First-principles data

monoclinic ordered AlAs0.8Sb0.2 (Cm), Te-for-As substitution (Te_{As}) (site 2 of 4), 1/20 substitution by HSE06 hybrid DFT (remark: doubtful: it includes the strain energy of another functional's geometry) => energy of substitution 1.43 eV
tetragonal SnAg2Au (I-4m2), Cd-for-Au substitution (Cd_{Au}), 1/8 substitution by PET-OMAD-S (machine-learned potential) => energy of substitution 0.20 eV